First-principles data

compound, space group, case, method, remark, result
K₃H₂F, I4/mmm, "neutral potassium vacancy (VK) (next to 4 F and 2 H), 30-atom cell, from the pure elements", r2SCAN+rVV10, -, formation energy 3.63 eV
RbMg4Sb3, R-3m, "neutral Sb vacancy (8-fold site), 32-atom cell", HSEsol, doubtful, net spin moment of the cell 1 μB
yttrium nitride (Y₄N₃), R3̄m, "(112̄0) surface plane, 8.6 Å film", r2SCAN meta-GGA, -, density of states within about 0.2 eV of the Fermi level 0.676 states/eV per atom
full-Heusler TiRu₂Ge(110) surface, -, 10.6 Å film, r2SCAN meta-GGA, -, surface energy 2.43 J/m²